DFT results

CaCuAuGa2 [I-4m2] by r²SCAN => Drude plasma frequency 6.46 eV, root-mean-square Fermi velocity 8.52 ×10⁵ m/s, ρ0 × λ 10.4 ×10⁻¹⁶ Ω m², lowest Drude plasma frequency 6.36 eV, maximum plasma energy ħω_p 6.65 eV, electrical resistivity times electron mean free path (ρ·λ) for transport along the best axis 10.1 ×10⁻¹⁶ Ω m²
Sc2Al3 [Fdd2] by r²SCAN => Drude plasma frequency 3.18 eV, root-mean-square Fermi velocity 3.24 ×10⁵ m/s, ρ0 × λ 16.5 ×10⁻¹⁶ Ω m², lowest Drude plasma frequency 2.63 eV, maximum plasma energy ħω_p 3.47 eV, electrical resistivity times electron mean free path (ρ·λ) for transport along the best axis 14.3 ×10⁻¹⁶ Ω m²
B2 Ni1 Sc1 [Pnma] by r²SCAN => Drude plasma frequency 3.45 eV, root-mean-square Fermi velocity 3.71 ×10⁵ m/s, ρ0 × λ 16.3 ×10⁻¹⁶ Ω m², lowest Drude plasma frequency 3.19 eV, maximum plasma energy ħω_p 3.90 eV, electrical resistivity times electron mean free path (ρ·λ) for transport along the best axis 11.3 ×10⁻¹⁶ Ω m²
Pt1 Rh1 Y2 [Pmc2_1] by r²SCAN => Drude plasma frequency 3.25 eV, root-mean-square Fermi velocity 4.22 ×10⁵ m/s, ρ0 × λ 21.3 ×10⁻¹⁶ Ω m², lowest Drude plasma frequency 3.08 eV, maximum plasma energy ħω_p 3.37 eV, electrical resistivity times electron mean free path (ρ·λ) for transport along the best axis 20.3 ×10⁻¹⁶ Ω m²
Au3 Ba4 Mg1 [Pmm2] by r²SCAN => Drude plasma frequency 2.95 eV, root-mean-square Fermi velocity 4.13 ×10⁵ m/s, ρ0 × λ 25.1 ×10⁻¹⁶ Ω m², lowest Drude plasma frequency 2.09 eV, maximum plasma energy ħω_p 3.59 eV, electrical resistivity times electron mean free path (ρ·λ) for transport along the best axis 17.1 ×10⁻¹⁶ Ω m²
Bi1 In4 Te2 [I4_1/amd] by r2SCAN+rVV10 => Drude plasma frequency 3.43 eV, root-mean-square Fermi velocity 5.63 ×10⁵ m/s, ρ0 × λ 25.7 ×10⁻¹⁶ Ω m², lowest Drude plasma frequency 3.42 eV, maximum plasma energy ħω_p 3.44 eV, electrical resistivity times electron mean free path (ρ·λ) for transport along the best axis 25.1 ×10⁻¹⁶ Ω m²
Mg8Ag2Sn [Imm2] by r²SCAN => Drude plasma frequency 4.84 eV, root-mean-square Fermi velocity 7.66 ×10⁵ m/s, ρ0 × λ 17.3 ×10⁻¹⁶ Ω m², lowest Drude plasma frequency 4.32 eV, maximum plasma energy ħω_p 5.26 eV, electrical resistivity times electron mean free path (ρ·λ) for transport along the best axis 15.0 ×10⁻¹⁶ Ω m²
Al1 Ir2 Mn1 [P4/mmm] by r²SCAN => Drude plasma frequency 4.34 eV, root-mean-square Fermi velocity 4.83 ×10⁵ m/s, ρ0 × λ 13.8 ×10⁻¹⁶ Ω m², lowest Drude plasma frequency 4.06 eV, maximum plasma energy ħω_p 4.47 eV, electrical resistivity times electron mean free path (ρ·λ) for transport along the best axis 13.4 ×10⁻¹⁶ Ω m²